First-principles data

BaCaCuAl (R3m, rhombohedral), neutral Ca on the Ba site, 28-site supercell by r2SCAN => density of states N(E) averaged over approximately E_F ± 0.4 eV 0.843 states/eV per atom
TaRu3 (Pm-3m, cubic) by LDA => density of states N(E) averaged over approximately E_F ± 0.4 eV 1.121 states/eV per atom
CsCl-type cobalt monosilicide (Pm-3m, cubic) by WC => density of states N(E) averaged over approximately E_F ± 0.4 eV 0.698 states/eV per atom, degree of spin polarisation around E_F -36.33 %, maximum local spin moment 0.490 μ_B
Sr2Ga6Al7Si (Immm, orthorhombic), closely spaced dopants by HSE06 => density of states N(E) averaged over approximately E_F ± 0.4 eV 0.245 states/eV per atom
LiCa2RuO6 (P21/c, monoclinic), neutral Ru on the Li site, 40-site supercell by BLYP => density of states N(E) averaged over approximately E_F ± 0.4 eV 0.481 states/eV per atom, degree of spin polarisation around E_F 39.46 %, total spin magnetic moment of the cell 7.847 μ_B, maximum local spin moment 1.103 μ_B
Co21Ga2B6 (Fm-3m, cubic), Ir incorporated on the Co sublattice (next to 2 B), 1/21 substitution by HSE06 (remark: doubtful: the cell isn't fully relaxed) => density of states N(E) averaged over approximately E_F ± 0.4 eV 0.217 states/eV per atom, degree of spin polarisation around E_F -6.57 %, total spin magnetic moment of the cell 35.26 μ_B, maximum local spin moment 2.085 μ_B
Y2Rh3GaGe4 (P-4m2), Cd substituting for Ga, 1 in 4 by r2SCAN+rVV10+SOC => density of states N(E) averaged over approximately E_F ± 0.4 eV 0.442 states/eV per atom
Hf4NbC5 (R-3m, rhombohedral), B incorporated on the C sublattice (site 3 of 3), 1/20 substitution by r2SCAN+D3(BJ) => density of states N(E) averaged over approximately E_F ± 0.4 eV 0.189 states/eV per atom
CoPtNiSi3 (R3m), neutral Pt vacancy, 24-atom cell by HSE12s => density of states N(E) averaged over approximately E_F ± 0.4 eV 0.365 states/eV per atom
Sr6PtNi (P-31c), Ir substituting for Pt, 1 in 4 by PBEsol => density of states N(E) averaged over approximately E_F ± 0.4 eV 0.629 states/eV per atom
NbCo4Al (F-43m), V substituting for Nb, 1 in 4 by SOGGA => density of states N(E) averaged over approximately E_F ± 0.4 eV 1.270 states/eV per atom, degree of spin polarisation around E_F -9.06 %, total spin magnetic moment of the cell 2.576 μ_B, maximum local spin moment 0.210 μ_B
La2Pt6PdB (R-3m, rhombohedral), Ba incorporated on the La sublattice, 1/8 substitution by PBEsol => density of states N(E) averaged over approximately E_F ± 0.4 eV 0.519 states/eV per atom